NaKSeO4 (No. 164) was studied in PBEsol, where its cell volume per atom equals 15 Å3/atom. Within SCAN, SnGeSTe (R3m) (+3.38% shear strain between [1-100] and [0001]) is found to have a calculated minimum vertical band gap of 0.344 eV. Within PBE, SnSi7C8 (No. 156) ([0001], [1-100] shear strain component = +3%) is found to have a calculated bandgap energy of 0.8 eV. FeNi4CuS8 (No. 216) (+1% uniaxial strain parallel to [111]) was studied in PBE, where its calculated bandgap energy equals 0.0 eV. Within PBEsol, HfTiSi (No. 194) ((0001) in-plane biaxial strain of +2.4%) is found to have a calculated bandgap energy of 0.0 eV. Zn2MgO3 (No. 36) (Cmc21 configuration, 56% heteroatomic pairs) was studied in MACE-MPA-0 (machine-learned potential), where its energy per atom referenced to the Cmc21-ordered phase with 33% unlike pairs equals -3.933 meV atom⁻¹. Experiment gives HfO2 (phase not stated) a smallest direct gap of 5.9 eV. Within MS2, hafnium dioxide (No. 205) is found to have a calculated minimum vertical band gap of 4.535 eV. AgAuB2C2 (P-3m1) (-3% biaxial strain in the (0001) plane, other dimensions held) was studied in r2SCAN+rVV10, where its density of states within about 0.2 eV of the Fermi energy equals 0.227 states/eV per atom.